[DFT-r2SCAN] Sr-Pd-Pt compound SrPd2Pt3 (P6/mmm), (20-21) facet: WF = 4.11 eV
[r²SCAN+rVV10] Cu2BeGeS4 (I-42m): average volume per atom = 17.0 A^3/atom
[DFT-r2SCAN] V72MnGe23N24 (Fmm2) (remark: the magnetic order is undecided): net spin moment = 0.01 μB/atom
[r²SCAN+rVV10] Ta-Ru compound Ta8Ru (R-3), (0001) facet: WF = 3.85 eV